- gas-phase reaction e + FeBr → Fe⁺ + Br + 2e: CCSD(T)//ωB97X-D3(BJ) (remark: not checked against measurements; includes a large, rough spin-orbit shift; a ground state's spin is unsure) thermochemical threshold energy at 0 K 10.70 eV
- OsF2⁺ + O + 2e⁻ channel in electron ionization of gaseous OsOF2: CCSD(T)//ωB97X-D3(BJ) (remark: not checked against measurements; some of this molecule's thresholds have a large triples correction) thermochemical threshold energy at 0 K 15.43 eV
- gas-phase electron-impact dissociative ionization e + CoH(CO)4 → CoH(CO)3⁺ + CO + 2e: B2GP-PLYP-D3(BJ)//ωB97X-D3(BJ) (remark: not checked against measurements; the double hybrid and the other functionals disagree) thermochemical threshold energy at 0 K 10.84 eV
- gas-phase dissociative ionization e⁻ + Rh(Me-amd)(C2H4) → Rh(Me-amd)⁺ + C2H4 + 2 e⁻, Me-amd: N,N'-dimethylacetamidinato: PBE0-D3(BJ)//ωB97X-D3(BJ) (remark: not checked against measurements) thermochemical threshold energy at 0 K 8.21 eV
- dissociative electron attachment to gas-phase RuOF4 yielding RuF4⁻ + O: r²SCAN-D4//ωB97X-D3(BJ) (remark: not checked against measurements) thermochemical threshold energy at 0 K -0.23 eV
- gas-phase dissociative electron attachment e⁻ + LaCl2(OMe) → LaCl(OMe) + Cl⁻: B2GP-PLYP-D3(BJ)//ωB97X-D3(BJ) (remark: not checked against measurements) thermochemical threshold energy at 0 K 1.75 eV
- gas-phase DEA reaction AlH3(PH3) + e⁻ → AlH2(PH3) + H⁻: CCSD(T)//ωB97X-D3(BJ) (remark: not checked against measurements) thermochemical threshold energy at 0 K 2.86 eV
- gas-phase dissociative ionization e⁻ + SbEtCl2 → SbEtCl + Cl⁺ + 2 e⁻: PBE0-D3(BJ)//ωB97X-D3(BJ) (remark: not checked against measurements) thermochemical threshold energy at 0 K 16.44 eV
- gas-phase dissociative ionization e⁻ + TaEtCl → TaEt⁺ (rearranged) + Cl + 2 e⁻: PBE0-D3(BJ)//ωB97X-D3(BJ) (remark: not checked against measurements; a ground state's spin is unsure) thermochemical threshold energy at 0 K 11.61 eV
- gas-phase ion-pair formation e⁻ + ReO2(NMe2) → ReO(NMe2)⁺ + O⁻ + e⁻: CCSD(T)//ωB97X-D3(BJ) (remark: not checked against measurements; some of this molecule's thresholds have a large triples correction) thermochemical threshold energy at 0 K 13.29 eV
- dissociative electron attachment to gas-phase BH2I yielding BH2⁻ + I: CCSD(T)//ωB97X-D3(BJ) (remark: not checked against measurements; a ground state's spin is unsure) thermochemical threshold energy at 0 K 3.39 eV
- cleavage of the PH2–vinyl bond upon electron attachment to the isolated molecule to give the PH2⁻ anion and C2H3: r²SCAN-D4//ωB97X-D3(BJ) (remark: not checked against measurements) thermochemical threshold energy at 0 K 2.03 eV
- gas-phase dipolar dissociation e⁻ + GaH(AsH3) → GaH⁻ + AsH3⁺ + e⁻: r²SCAN-D4//ωB97X-D3(BJ) (remark: not checked against measurements) thermochemical threshold energy at 0 K 9.66 eV
- the gas-phase dissociative ionization e⁻ + MoO2(NH2) → MoO(NH2) + O⁺ + 2 e⁻: r²SCAN-D4//ωB97X-D3(BJ) (remark: not checked against measurements) thermochemical threshold energy at 0 K 20.47 eV
- gas-phase dissociative ionization e⁻ + GaMeBr2 → GaBr2⁺ + CH3 + 2 e⁻: r²SCAN-D4//ωB97X-D3(BJ) (remark: not checked against measurements) thermochemical threshold energy at 0 K 10.80 eV
- the gas-phase dissociative electron attachment e⁻ + MoO(OMe) → Mo(OMe)⁻ + O: PBE0-D3(BJ)//ωB97X-D3(BJ) (remark: not checked against measurements) thermochemical threshold energy at 0 K 6.00 eV
- dipolar dissociation (DD) channel e⁻ + IrOCl → Cl⁻ + [IrO]⁺ + e⁻ (gas phase): B2GP-PLYP-D3(BJ)//ωB97X-D3(BJ) (remark: not checked against measurements) thermochemical threshold energy at 0 K 10.21 eV
- gas-phase dissociative ionization e⁻ + LaCp → La + Cp⁺ + 2 e⁻: PBE0-D3(BJ)//ωB97X-D3(BJ) (remark: not checked against measurements; a ground state's spin is unsure; an atom's spin-orbit lowering may be too small) thermochemical threshold energy at 0 K 12.34 eV
- electron-induced heterolysis Mo(PF3)2 → Mo(PF3)⁺ + PF3⁻ in the gas phase: ωB97M-V//ωB97X-D3(BJ) (remark: not checked against measurements; a ground state's spin is unsure) thermochemical threshold energy at 0 K 7.88 eV
- gas-phase dissociative ionization e⁻ + TiCp(OMe)3 → TiCp(OMe)2⁺ + OCH3 + 2 e⁻: PBE0-D3(BJ)//ωB97X-D3(BJ) (remark: not checked against measurements) thermochemical threshold energy at 0 K 9.73 eV
- gas-phase DEA reaction SbO2 + e⁻ → SbO + O⁻: CCSD(T)//ωB97X-D3(BJ) (remark: not checked against measurements) thermochemical threshold energy at 0 K 1.59 eV
- dissociative electron attachment to gas-phase WH2Cl yielding WHCl⁻ + H: B2GP-PLYP-D3(BJ)//ωB97X-D3(BJ) (remark: not checked against measurements) thermochemical threshold energy at 0 K 1.60 eV
- gas-phase ion-pair formation e⁻ + CrO2H(OiPr) → Cr(O)H(OiPr)⁺ + O⁻ + e⁻: r²SCAN-D4//ωB97X-D3(BJ) (remark: not checked against measurements; the double hybrid and the other functionals disagree) thermochemical threshold energy at 0 K 12.38 eV
- ZrH⁺ + H + 2e⁻ channel in electron ionization of gaseous ZrH2: PBE0-D3(BJ)//ωB97X-D3(BJ) (remark: not checked against measurements) thermochemical threshold energy at 0 K 9.52 eV
- gas-phase dissociative ionization e⁻ + ReO2(NMe2) → ReO2 + NMe2⁺ + 2 e⁻: CCSD(T)//ωB97X-D3(BJ) (remark: not checked against measurements; some of this molecule's thresholds have a large triples correction; a ground state's spin is unsure; the ion is taken intact, though it has a lower isomer) thermochemical threshold energy at 0 K 13.48 eV
- gas-phase dissociative ionization e⁻ + La(iPrCp)3 → La(iPrCp)2 + iPrCp⁺ (rearranged) + 2 e⁻: B2GP-PLYP-D3(BJ)//ωB97X-D3(BJ) (remark: not checked against measurements) thermochemical threshold energy at 0 K 11.57 eV
- SiH3⁻ + AlH fragmentation channel in DEA to gaseous AlH(SiH3): B2GP-PLYP-D3(BJ)//ωB97X-D3(BJ) (remark: not checked against measurements) thermochemical threshold energy at 0 K 0.31 eV
- dissociative electron attachment to gas-phase GaClI2 yielding GaClI⁻ + I: ωB97M-V//ωB97X-D3(BJ) (remark: not checked against measurements) thermochemical threshold energy at 0 K -0.44 eV
- gas-phase electron-impact dissociative ionization e + NiBr(NH2) → NiBr⁺ + NH2 + 2e: CCSD(T)//ωB97X-D3(BJ) (remark: not checked against measurements; a ground state's spin is unsure) thermochemical threshold energy at 0 K 12.19 eV
- gas-phase dissociative electron attachment e⁻ + GaMe(NEt2) → GaMe + NEt2⁻: B2GP-PLYP-D3(BJ)//ωB97X-D3(BJ) (remark: not checked against measurements) thermochemical threshold energy at 0 K 0.94 eV
- the gas-phase dissociative ionization e⁻ + Si(OMe)(OEt) → Si(OEt) + OCH3⁺ (rearranged) + 2 e⁻: ωB97M-V//ωB97X-D3(BJ) (remark: not checked against measurements) thermochemical threshold energy at 0 K 11.96 eV
- gas-phase dissociative ionization e⁻ + Mg(OH)(OiPr) → Mg(OiPr)⁺ (rearranged) + OH + 2 e⁻: ωB97M-V//ωB97X-D3(BJ) (remark: not checked against measurements) thermochemical threshold energy at 0 K 11.69 eV